First-principles data

Ru on Al's site in alpha-Al2O3 [R-3c] (charge -1) was studied in DFT-r2SCAN, where its off-centre shift of ruthenium relative to the lattice site equals 0.08 Å.